DFT results

We ran DFT (r2SCAN) on monoclinic Bi4Ti3O12 and found that its energy of formation is -2.29 eV per atom.
We ran HSE06+D3 on Sr2HfGeO6 (C2/m) and found that its energy of formation is -3.04 eV per atom.